Computed values

Within G0W0@ωB97X-D3(BJ)//ωB97X-D3(BJ), gaseous TiCl3(dmae) (name: trichloro(2-dimethylaminoethoxo)titanium) (remark: not checked against measurements) is found to have an E_B of occupied level 7 (numbered from the HOMO, degenerate levels grouped) of 12.3 eV, an E_B of occupied level 8 (numbered from the HOMO, degenerate levels grouped) of 12.6 eV, an E_B of occupied level 9 (numbered from the HOMO, degenerate levels grouped) of 12.9 eV, an E_B of occupied level 10 (numbered from the HOMO, degenerate levels grouped) of 13.8 eV, an E_B of occupied level 11 (numbered from the HOMO, degenerate levels grouped) of 14.2 eV and an E_B of occupied level 12 (numbered from the HOMO, degenerate levels grouped) of 14.9 eV.

gaseous Et2S2 (name: diethyl disulfide) was studied in G0W0@ωB97X-D3(BJ)//ωB97X-D3(BJ), where its E_B of occupied level 7 (numbered from the HOMO, degenerate levels grouped) equals 13.5 eV, its E_B of occupied level 8 (numbered from the HOMO, degenerate levels grouped) equals 14.0 eV, its E_B of occupied level 9 (numbered from the HOMO, degenerate levels grouped) equals 15.0 eV, its E_B of occupied level 10 (numbered from the HOMO, degenerate levels grouped) equals 15.6 eV, its E_B of occupied level 11 (numbered from the HOMO, degenerate levels grouped) equals 16.1 eV and its E_B of occupied level 12 (numbered from the HOMO, degenerate levels grouped) equals 18.4 eV.

Within G0W0@ωB97X-D3(BJ)//ωB97X-D3(BJ), gaseous CFI3 (name: fluorotriiodomethane) is found to have an E_B of occupied level 7 (numbered from the HOMO, degenerate levels grouped) of 17.1 eV.

gaseous Rh(OMe)3 (name: trimethoxorhodium) was studied in G0W0@ωB97X-D3(BJ)//ωB97X-D3(BJ) (remark: not checked against measurements), where its E_B of occupied level 7 (numbered from the HOMO, degenerate levels grouped) equals 15.3 eV, its E_B of occupied level 8 (numbered from the HOMO, degenerate levels grouped) equals 15.3 eV, its E_B of occupied level 9 (numbered from the HOMO, degenerate levels grouped) equals 15.8 eV, its E_B of occupied level 10 (numbered from the HOMO, degenerate levels grouped) equals 15.9 eV, its E_B of occupied level 11 (numbered from the HOMO, degenerate levels grouped) equals 16.2 eV and its E_B of occupied level 12 (numbered from the HOMO, degenerate levels grouped) equals 22.1 eV.

Within G0W0@ωB97X-D3(BJ)//ωB97X-D3(BJ), gaseous Mo(CO)(N2) (name: carbonyl(dinitrogen)molybdenum) (remark: not checked against measurements; a ground state's spin is unsure) is found to have an E_B of occupied level 7 (numbered from the HOMO, degenerate levels grouped) of 14.7 eV, an E_B of occupied level 8 (numbered from the HOMO, degenerate levels grouped) of 15.0 eV, an E_B of occupied level 9 (numbered from the HOMO, degenerate levels grouped) of 16.1 eV, an E_B of occupied level 10 (numbered from the HOMO, degenerate levels grouped) of 16.7 eV, an E_B of occupied level 11 (numbered from the HOMO, degenerate levels grouped) of 18.0 eV and an E_B of occupied level 12 (numbered from the HOMO, degenerate levels grouped) of 19.9 eV.

Within G0W0@ωB97X-D3(BJ)//ωB97X-D3(BJ), gaseous CoH(chd) (name: (1,3-cyclohexadiene)hydridocobalt) (remark: not checked against measurements) is found to have an E_B of occupied level 7 (numbered from the HOMO, degenerate levels grouped) of 9.7 eV, an E_B of occupied level 8 (numbered from the HOMO, degenerate levels grouped) of 10.3 eV, an E_B of occupied level 9 (numbered from the HOMO, degenerate levels grouped) of 10.5 eV, an E_B of occupied level 10 (numbered from the HOMO, degenerate levels grouped) of 11.0 eV, an E_B of occupied level 11 (numbered from the HOMO, degenerate levels grouped) of 11.9 eV and an E_B of occupied level 12 (numbered from the HOMO, degenerate levels grouped) of 12.0 eV.

gaseous ZrMe(OMe) (name: methoxo(methyl)zirconium) was studied in G0W0@ωB97X-D3(BJ)//ωB97X-D3(BJ) (remark: not checked against measurements; a ground state's spin is unsure), where its E_B of occupied level 7 (numbered from the HOMO, degenerate levels grouped) equals 15.5 eV, its E_B of occupied level 8 (numbered from the HOMO, degenerate levels grouped) equals 15.5 eV, its E_B of occupied level 9 (numbered from the HOMO, degenerate levels grouped) equals 21.1 eV, its E_B of occupied level 10 (numbered from the HOMO, degenerate levels grouped) equals 22.0 eV, its E_B of occupied level 11 (numbered from the HOMO, degenerate levels grouped) equals 29.9 eV and its E_B of occupied level 12 (numbered from the HOMO, degenerate levels grouped) equals 35.4 eV.

Within G0W0@ωB97X-D3(BJ)//ωB97X-D3(BJ), gaseous V(OiPr)3 (name: triisopropoxovanadium) (remark: not checked against measurements) is found to have an E_B of occupied level 7 (numbered from the HOMO, degenerate levels grouped) of 10.8 eV, an E_B of occupied level 8 (numbered from the HOMO, degenerate levels grouped) of 12.6 eV, an E_B of occupied level 9 (numbered from the HOMO, degenerate levels grouped) of 12.9 eV, an E_B of occupied level 10 (numbered from the HOMO, degenerate levels grouped) of 13.1 eV, an E_B of occupied level 11 (numbered from the HOMO, degenerate levels grouped) of 13.4 eV and an E_B of occupied level 12 (numbered from the HOMO, degenerate levels grouped) of 13.8 eV.

Within G0W0@ωB97X-D3(BJ)//ωB97X-D3(BJ), gaseous Si(OMe)3(OtBu) (name: (tert-butoxy)trimethoxysilane) is found to have an E_B of occupied level 7 (numbered from the HOMO, degenerate levels grouped) of 12.7 eV, an E_B of occupied level 8 (numbered from the HOMO, degenerate levels grouped) of 13.1 eV, an E_B of occupied level 9 (numbered from the HOMO, degenerate levels grouped) of 13.6 eV, an E_B of occupied level 10 (numbered from the HOMO, degenerate levels grouped) of 14.1 eV, an E_B of occupied level 11 (numbered from the HOMO, degenerate levels grouped) of 15.1 eV and an E_B of occupied level 12 (numbered from the HOMO, degenerate levels grouped) of 15.1 eV.

Within G0W0@ωB97X-D3(BJ)//ωB97X-D3(BJ), gaseous AlH(tBu) (name: (tert-butyl)hydridoaluminium) (remark: not checked against measurements) is found to have an E_B of occupied level 7 (numbered from the HOMO, degenerate levels grouped) of 13.2 eV, an E_B of occupied level 8 (numbered from the HOMO, degenerate levels grouped) of 13.7 eV, an E_B of occupied level 9 (numbered from the HOMO, degenerate levels grouped) of 15.1 eV, an E_B of occupied level 10 (numbered from the HOMO, degenerate levels grouped) of 15.7 eV, an E_B of occupied level 11 (numbered from the HOMO, degenerate levels grouped) of 18.0 eV and an E_B of occupied level 12 (numbered from the HOMO, degenerate levels grouped) of 22.3 eV.

gaseous GeF4(PH3) (name: tetrafluoro(phosphine)germanium) was studied in G0W0@ωB97X-D3(BJ)//ωB97X-D3(BJ), where its E_B of occupied level 7 (numbered from the HOMO, degenerate levels grouped) equals 17.1 eV and its E_B of occupied level 8 (numbered from the HOMO, degenerate levels grouped) equals 17.2 eV.

gaseous SH(NEtMe) (name: (ethylmethylamido)hydridosulfur) was studied in G0W0@ωB97X-D3(BJ)//ωB97X-D3(BJ), where its E_B of occupied level 7 (numbered from the HOMO, degenerate levels grouped) equals 14.9 eV, its E_B of occupied level 8 (numbered from the HOMO, degenerate levels grouped) equals 16.0 eV, its E_B of occupied level 9 (numbered from the HOMO, degenerate levels grouped) equals 16.3 eV and its E_B of occupied level 10 (numbered from the HOMO, degenerate levels grouped) equals 19.4 eV.